Computed values

Ba₃MgNb₂O₉ (barium magnesium niobium oxide) (P6₃/mmc, #194) was studied in HSE06, where its theoretical band gap equals 4.57 eV.